compound, symmetry, method, electronic DOS in a window of about ±0.2 eV centered on the Fermi energy [states/eV per atom]
C1 Hf1 N3 Nb3, "Pm-3m, cubic", HSEsol, 0.369